Simulation summary

Al$_3$Ru$_4$Mo (space group P4/mmm, #123)
functional: OFR2
formation energy: -0.6 eV atom⁻¹

Cu$_2$SiSe$_4$ (space group I$\bar{4}$2m, #121)
functional: BEEF-vdW
remark: doubtful: it includes the strain energy of another functional's geometry
formation energy: -0.2 eV atom⁻¹

Ge2Si5 (space group R3m)
functional: PET-OMat-S (machine-learned potential)
formation energy: 0.0 eV atom⁻¹

InLuSr$_2$Te$_4$ (space group P2/m, #10)
functional: PBEsol+D3
formation energy: -1.3 eV atom⁻¹

LaAg2Sn2 (space group I4/mmm)
functional: LAK
remark: doubtful: it includes the strain energy of another functional's geometry
formation energy: -0.3 eV atom⁻¹

In$_4$P$_2$BiSb (space group Pmm2, #25)
functional: PBEsol
formation energy: 0.0 eV atom⁻¹

BaSbS2F (space group P21/c)
functional: r²SCAN+D3(BJ)-ATM
formation energy: -2.0 eV atom⁻¹

LaYRu2CSi2 (space group Cm)
functional: HSE06
formation energy: -0.9 eV atom⁻¹

GeGaBiSe (space group P3m1, #156)
functional: r²SCAN+D3(BJ)
formation energy: -0.2 eV atom⁻¹

InLaSeTe (space group R3m, #160)
functional: r2SCAN
formation energy: -1.4 eV atom⁻¹

RbK4CuBi2 (space group R-3m)
functional: PBEsol
formation energy: -0.3 eV atom⁻¹

WPO$_5$ (space group C2/c, #15)
functional: HSE06
formation energy: -2.1 eV atom⁻¹

ZnPb$_2$O$_3$ (space group P$\bar{3}$m1, #164)
functional: PBEsol
formation energy: -1.0 eV atom⁻¹

MgGeO3 (space group P4mm)
functional: LDA
remark: doubtful: it includes the strain energy of another functional's geometry
formation energy: -2.2 eV atom⁻¹
expt.: MgGeO3 (phase not stated): formation enthalpy -1208.3 kJ/mol (298 K)

CdSrSCl$_2$ (space group P2/m, #10)
functional: PBEsol
remark: doubtful: it includes the strain energy of another functional's geometry
formation energy: -1.6 eV atom⁻¹

CuAu$_5$Ag (space group Imm2, #44)
functional: HSE06
formation energy: 0.0 eV atom⁻¹

Ta5C3Sb2 (space group R-3m)
functional: optB88-vdW
remark: doubtful: it includes the strain energy of another functional's geometry
formation energy: -0.4 eV atom⁻¹

PbPd6Bi (space group Amm2)
functional: PBEsol
formation energy: -0.3 eV atom⁻¹

AuMgSrSi$_2$ (space group I$\bar{4}$m2, #119)
functional: HSE06
formation energy: -0.5 eV atom⁻¹

Bi$_2$Se$_5$ (space group C2/m, #12)
functional: PET-OMat-S (machine-learned potential)
remark: doubtful: it includes the strain energy of another functional's geometry
formation energy: -0.1 eV atom⁻¹

In$_8$AsP$_3$Sb$_4$ (space group C2, #5)
functional: PET-OMAD-S (machine-learned potential)
formation energy: -0.1 eV atom⁻¹

Cu$_2$NiBa (space group R$\bar{3}$m, #166)
functional: HSE06
formation energy: 0.0 eV atom⁻¹

PbSnAg$_2$Te$_4$ (space group Fmm2, #42)
functional: HSE06
remark: doubtful: it includes the strain energy of another functional's geometry
formation energy: -0.2 eV atom⁻¹

Ge$_2$CuS$_3$ (space group P$\bar{3}$m1, #164)
functional: PBEsol
formation energy: -0.2 eV atom⁻¹

InBa$_5$ (space group P4/mmm, #123)
functional: PBEsol
formation energy: -0.1 eV atom⁻¹

Ni$_3$Al$_3$Co$_2$ (space group Pm, #6)
functional: PBEsol
formation energy: -0.4 eV atom⁻¹

NiCo$_3$Mn$_4$ (space group P4/mmm, #123)
functional: PBEsol
formation energy: 0.0 eV atom⁻¹

Co$_4$Sb$_4$SeS$_3$ (space group R3, #146)
functional: SevenNet-0 (machine-learned potential)
formation energy: -0.3 eV atom⁻¹

LaYP2 (space group R-3m)
functional: PBEsol
formation energy: -1.6 eV atom⁻¹

CS$_2$ (space group Pnma, #62)
functional: LDA
formation energy: 0.4 eV atom⁻¹

Ag$_3$Ni$_{12}$Mn (space group P4/mmm, #123)
functional: HSE06
remark: doubtful: it includes the strain energy of another functional's geometry
formation energy: 0.1 eV atom⁻¹

Ga$_2$SrBaCl$_{10}$ (space group Imm2, #44)
functional: r2SCAN
formation energy: -1.8 eV atom⁻¹